## Na2 Sb1 Te4 Y1 in No. 10
LDA results
hole conductivity effective mass (directional harmonic mean): 0.306 m0

## Mg1 Pb2 S2 Se1 in No. 139
MGGAC results
hole conductivity effective mass (directional harmonic mean): 0.519 m0
median energy of optical excitations: 4.332 eV

## Br6 Ge1 Rb1 Sb1 in No. 149
optB88-vdW results
remark: doubtful: it relaxed to a cell whose proportions differ from the given one's by over 8%
hole conductivity effective mass (directional harmonic mean): 3.395 m0
polycrystalline shear modulus in the Voigt-Reuss-Hill approximation: 4.42 GPa
Young's modulus E in the Hill approximation: 12.07 GPa
elastic tensor component C11: 26.73 GPa
elastic tensor component C12: 18.04 GPa

## BaAlGaSe4 in Ama2
r2SCAN results
hole conductivity effective mass (directional harmonic mean): 0.732 m0
ω_max(Γ) of the simulation cell: 392.6 1/cm
E_mix (ref. BaGa2Se4 and BaAl2Se4, both Cccm): 1.631 meV/atom

## Ge7 S1 Se5 Te1 in No. 160
PBEsol results
hole conductivity effective mass (directional harmonic mean): 0.252 m0
polycrystalline shear modulus in the Voigt-Reuss-Hill approximation: 32.81 GPa
Young's modulus E in the Hill approximation: 80.38 GPa
elastic tensor component C11: 117.2 GPa
elastic tensor component C12: 25.70 GPa

## Br1 Cl5 Rb2 Te1 in No. 8
r2SCAN+D3(BJ)-ATM results
hole conductivity effective mass (directional harmonic mean): 1.803 m0

## O8 Pt1 S2 in No. 12
SCAN+rVV10 results
remark: doubtful: it relaxed to a cell whose proportions differ from the given one's by over 8%
hole conductivity effective mass (directional harmonic mean): 4.064 m0

## ordered In0.2Ga0.2Al0.6N in No. 160
LDA results
hole conductivity effective mass (directional harmonic mean): 0.683 m0